Calculated properties

a-InGaZnO$_4$ at a low density of 5.53 g/cm³, Zn atom (bonded to 4 O; 3.30 Å from the defect) at an O vacancy (charge +2; the missing O was bonded to 1 In, 1 Ga and 1 Zn; nearest metals Ga at 1.8 Å, Zn at 1.8 Å, In at 2.2 Å, Zn at 2.8 Å and Zn at 3.3 Å) by LAK on r2SCAN geometries (remark: such values missed their lab check; a learned potential made the glass) -> C_Q(⁶⁷Zn) -23.1 MHz